{"compound": "amorphous ternary oxide containing gallium and zinc in a mole ratio of 1 to 2", "system": "Zn atom (bonded to 4 O; 2.58 Å from the defect) at interstitial H (charge -1; as H on metal; nearest metals Zn at 1.7 Å, Zn at 1.8 Å, Zn at 1.9 Å, Zn at 2.6 Å and Zn at 3.3 Å)", "method": "DFT-r2SCAN", "remark": "such values missed their lab check; a learned potential made the glass; usually not the lowest form at this charge; the sign means little, as η is near 1", "⁶⁷Zn NMR quadrupolar coupling parameter C_Q [MHz]": -17.6, "η (EFG)": 0.90}
{"compound": "amorphous In-Zn oxide (In:Zn = 1:3)", "system": "Zn atom (bonded to 4 O at 1.96 to 2.04 Å), defect-free, quenched sample 7", "method": "LAK on r²SCAN geometries", "remark": "such values missed their lab check; a learned potential made the glass", "⁶⁷Zn NMR quadrupolar coupling parameter C_Q [MHz]": 15.1}
{"compound": "amorphous ternary oxide containing indium and zinc in a mole ratio of 1 to 5", "system": "Zn atom (bonded to 4 O at 1.91 to 2.03 Å) (the highest in coupling of 3 such), pristine structure from quench run 4", "method": "r²SCAN with semicore states", "remark": "such values missed their lab check; a learned potential made the glass", "⁶⁷Zn NMR quadrupolar coupling parameter C_Q [MHz]": 25.9}
{"compound": "amorphous InGaZnO_x (In/Ga/Zn molar ratio 2/1/3)", "system": "Zn atom (bonded to 4 O at 1.95 to 2.05 Å), pristine structure from quench run 5", "method": "LAK on r²SCAN geometries", "remark": "such values missed their lab check; a learned potential made the glass", "⁶⁷Zn NMR quadrupolar coupling parameter C_Q [MHz]": 22.0}
{"compound": "amorphous Ga-Zn oxide (Ga:Zn = 1:1)", "system": "Zn atom (bonded to 4 O at 1.91 to 2.01 Å), defect-free, quenched sample 3", "method": "r²SCAN with semicore states", "remark": "such values missed their lab check; a learned potential made the glass", "⁶⁷Zn NMR quadrupolar coupling parameter C_Q [MHz]": -13.3}
{"compound": "amorphous ternary oxide containing gallium and zinc in a mole ratio of 1 to 5", "system": "Zn atom (bonded to 4 O at 1.88 to 2.12 Å), pristine structure from quench run 3", "method": "r²SCAN with semicore states", "remark": "such values missed their lab check; a learned potential made the glass", "⁶⁷Zn NMR quadrupolar coupling parameter C_Q [MHz]": 26.4}
{"compound": "amorphous In-Ga-Zn oxide (In:Ga:Zn = 1:1:4)", "system": "Zn atom (bonded to 3 O; to 4 O without the defect; 2.24 Å from the defect) at an O vacancy (charge 0; the missing O was bonded to 1 Ga and 2 Zn; nearest metals Ga at 1.5 Å, Zn at 1.7 Å, Zn at 2.2 Å, Zn at 3.1 Å and Zn at 3.2 Å)", "method": "DFT-r2SCAN", "remark": "such values missed their lab check; a learned potential made the glass", "⁶⁷Zn NMR quadrupolar coupling parameter C_Q [MHz]": 39.7, "η (EFG)": 0.58}
{"compound": "amorphous In-Ga-Zn oxide (In:Ga:Zn = 1:3:6)", "system": "Zn atom (bonded to 4 O; 2.13 Å from the defect) at an O vacancy (charge +2; the missing O was bonded to 1 Ga and 3 Zn; nearest metals Zn at 2.0 Å, Zn at 2.1 Å, Zn at 2.1 Å, Ga at 2.5 Å and Zn at 3.2 Å)", "method": "HSE06 on r²SCAN geometries", "remark": "such values missed their lab check; a learned potential made the glass", "⁶⁷Zn NMR quadrupolar coupling parameter C_Q [MHz]": -13.3}
{"compound": "amorphous ternary oxide containing indium and zinc in a mole ratio of 2 to 1", "system": "Zn atom (bonded to 5 O; 2.79 Å from the defect) at interstitial H (charge -1; as a hydroxyl; nearest metals In at 2.4 Å, In at 2.7 Å, In at 2.7 Å, In at 2.8 Å and Zn at 2.8 Å)", "method": "LAK on r²SCAN geometries", "remark": "such values missed their lab check; a learned potential made the glass; the structure isn't a minimum in HSE06; it may ionize in a larger cell; metals trap two of the electrons, and in HSE06 such forms are almost never as stable as charge +1", "⁶⁷Zn NMR quadrupolar coupling parameter C_Q [MHz]": 12.8}
{"compound": "amorphous InGaZnO_x (In/Ga/Zn molar ratio 1/2/1)", "system": "Zn atom (bonded to 4 O; 3.27 Å from the defect) at interstitial H (charge -1; as a hydroxyl; nearest metals Zn at 2.5 Å, Ga at 2.5 Å, Ga at 2.6 Å, Zn at 2.9 Å and Ga at 3.1 Å)", "method": "HSE06 on r²SCAN geometries", "remark": "such values missed their lab check; a learned potential made the glass; it may ionize in a larger cell; metals trap two of the electrons, and in HSE06 such forms are almost never as stable as charge +1; includes a lasting rearrangement of the glass", "⁶⁷Zn NMR quadrupolar coupling parameter C_Q [MHz]": 17.6}
{"compound": "amorphous In-Zn oxide (In:Zn = 1:2)", "system": "Zn atom (bonded to 4 O; 3.87 Å from the defect) at interstitial H (charge -1; as H on metal; nearest metals Zn at 1.7 Å, Zn at 1.7 Å, Zn at 2.6 Å, Zn at 2.7 Å and Zn at 2.9 Å)", "method": "DFT-r2SCAN", "remark": "such values missed their lab check; a learned potential made the glass; usually not the lowest form at this charge; includes a lasting rearrangement of the glass", "⁶⁷Zn NMR quadrupolar coupling parameter C_Q [MHz]": -24.9, "η (EFG)": 0.59}
{"compound": "amorphous Ga-Zn oxide (Ga:Zn = 5:1)", "system": "Zn atom (bonded to 4 O; to 6 O without the defect; 2.75 Å from the defect) at an O vacancy holding one H (charge +1; as H on metal; the missing O was bonded to 3 Ga and 1 Zn; nearest metals Ga at 1.7 Å, Ga at 2.1 Å, Ga at 2.3 Å, Zn at 2.8 Å and Ga at 3.5 Å)", "method": "DFT-r2SCAN", "remark": "such values missed their lab check; a learned potential made the glass", "⁶⁷Zn NMR quadrupolar coupling parameter C_Q [MHz]": 28.1, "η (EFG)": 0.48}